## rhombohedral Zr<sub>5</sub>Ga<sub>2</sub>C<sub>3</sub> (space group R-3m), element: Ga
PBEsol, harmonic results
DFT-PBEsol per-axis ⟨u²⟩^(1/2) of Ga at T = 298 K: 0.122 angstrom

## Sr2Nb2O7 (space group Cmc21)
HSE results
E<sub>f</sub>: -3.03 eV atom⁻¹

## BaHfS3 (space group Pnma), temperature: 100
Boltzmann equation in PBEsol results
isotropic average of κ<sub>ph</sub> at T = 100 K from the Peierls-Boltzmann equation at the PBEsol level: 4.92 W/m-K
smallest eigenvalue of κ<sub>lat</sub> (PBEsol, phonon BTE, T = 100 K): 4.35 W/m-K
max/min anisotropy ratio of κ<sub>lat</sub> at 100 K from Boltzmann transport calculations using the PBEsol functional: 1.20
average fractional linewidth Γ/ω at T = 100 K from the phonon BTE with PBEsol force constants: 1.20 %
interband tunnelling share of κ<sub>lat</sub> at 100 K (Boltzmann equation, PBEsol functional): 3.75 %

## tetragonal TiCu<sub>2</sub>P (space group I4<sub>1</sub>/amd)
G0W0 from r2SCAN results
hot-electron lifetime at 2 eV (G0W0): 3.9 fs
electron IMFP at 2 eV (G0W0): 0.9 nm
electron IMFP at 5 eV (G0W0): 0.9 nm
hot-hole lifetime at 2 eV (G0W0): 11.3 fs
hot-hole inelastic mean free path λ<sub>h</sub> at 2 eV from one-shot GW: 2.0 nm

## o-SiP
r2SCAN+rVV10 results
bulk elastic modulus: 36 GPa

## orthorhombic Mn<sub>3</sub>(BO<sub>3</sub>)<sub>2</sub> (space group Pnnm)
r2SCAN+U, with HSE06's ε∞ results
ε<sub>s</sub>: 10.1

## orthorhombic SmAuAs<sub>2</sub> (space group Pnma)
linear response in r2SCAN results
electron-phonon mass enhancement parameter λ: 0.28

## monoclinic Ag<sub>2</sub>GaTe<sub>3</sub> (space group Cc)
r2SCAN+rVV10 results
phonon mean free path at which the normalized cumulative κ<sub>L</sub> reaches 0.5 (BTE with r2SCAN, T = 300 K): 55.5 nm
four-phonon contribution to the total scattering rate of heat-carrying phonons at 300 K (BTE, r2SCAN): 26.8 %

## α-AgGaO<sub>2</sub> (space group R-3m)
an optimally tuned hybrid with spin-orbit coupling results
calculated electronic band gap: 2.71 eV
experiment: band gap 2.38 eV (α, delafossite)

## orthorhombic K<sub>2</sub>WSe<sub>4</sub> (space group Pnma)
r2SCAN+rVV10 results
bulk elastic modulus: 19 GPa

## orthorhombic Y<sub>2</sub>FeCo<sub>2</sub>(010) surface (space group Cmce)
r²SCAN results
γ<sub>surf</sub>: 1.26 J/m²

## Y3RuO7 (space group C2221)
r²SCAN results
shear modulus: 83 GPa
Young's modulus of elasticity: 211 GPa

## Hf3ZrO (space group Cm)
r2SCAN, intrinsic part, bands filled at 300 K results
σ<sub>SH</sub> (r2SCAN, spin ∥ spin current): 274 ħ/e S/cm
intrinsic spin Hall conductivity calculated with r²SCAN: -92 ħ/e S/cm

## orthorhombic Sr<sub>2</sub>Y<sub>2</sub>O<sub>5</sub> (space group Cmce)
HSE results
calculated direct band gap: 5.15 eV
calculated E<sub>gap</sub> with SO coupling: 5.12 eV
crystal density: 5.68 g/cm3
E<sub>hull</sub> (compound itself excluded from the hull): 104 meV per atom

## Cs2Te3 (space group Cmc21)
r2SCAN+rVV10 results
V/N: 44.6 Å^3/atom

## orthorhombic HfFeAl (space group Cmcm)
r²SCAN results
V/N: 15.7 Å^3/atom

## tetragonal AgCu<sub>2</sub>SbS<sub>4</sub>(103) surface (space group I-4)
r2SCAN+rVV10 results
γ<sub>surf</sub>: 0.52 J/m²

## tetragonal BiGa<sub>2</sub>S<sub>4</sub> (space group P4/nnc), temperature: 300, mass of: Bi, mass: 70.0
Boltzmann equation in the hybrid HSE06, with Bi's mass set to 70 results
coherence fraction κ<sub>C</sub>/κ<sub>L</sub> at 300 K (HSE06 phonon BTE, one element's mass changed): 5.62 %
HSE06-BTE ratio of four-phonon to total scattering for heat-conducting modes at T = 300 K, with the mass of one atomic species altered: 8.8 %
phonon mean free path at 50% cumulative lattice thermal conductivity at 300 K (BTE, HSE06, one element's mass changed): 60.0 nm
a-axis lattice thermal conductivity at 300 K (BTE, HSE06, atomic mass of one element modified): 3.73 W/m-K
lattice thermal conductivity along the b axis at 300 K from the Boltzmann transport equation in HSE06 with the atomic mass of one element changed: 3.73 W/m-K
c-axis κ<sub>L</sub> at 300 K (HSE06, phonon BTE, one element's mass modified): 6.66 W/m-K

## Sc2ZnN (space group Cmcm)
linear response in r2SCAN results
electron-phonon mass enhancement parameter λ: 0.35

## Ir5Sn7 (space group P-4n2), wavelength: 633, thickness: 10
r2SCAN, from the optical spectrum results
intraband plasma energy ħω_p: 2.58 eV

## tetragonal Ba<sub>2</sub>NbVO<sub>6</sub> (space group I4/mmm)
r²SCAN results
remark: the magnetic order is undecided
net magnetic moment μ: 0.00 μB per atom

## tetragonal HgZnSi<sub>2</sub>As<sub>4</sub> (space group I-4)
HSE results
calculated direct band gap: 1.51 eV

## Zr2TaC3 (space group Immm)
r²SCAN results
net magnetic moment μ: 0.00 μB per atom

## cubic Lu<sub>2</sub>AuHg (space group Fm-3m)
r²SCAN results
hyperbolic window width ΔE: 0.00 eV
chroma: 2.4
perceptual lightness L*: 73
a*: 1
yellowness (b*): 2
lowest of the three principal plasma energies: 5.87 eV